{"formula": "HAlSO5", "sg": "No. 15", "case": "Ge_Al defect, substitution level 1/4", "xc": "PBEsol", "total spin moment per cell [μ_B]": 1, "max. atomic spin moment ms [μ_B]": 0.282}
{"formula": "B2 cobalt monosilicide", "case": "Nb_Co defect, 6.25% Nb doping", "xc": "LDA", "remark": "doubtful", "total spin moment per cell [μ_B]": 3.428, "max. atomic spin moment ms [μ_B]": 0.554}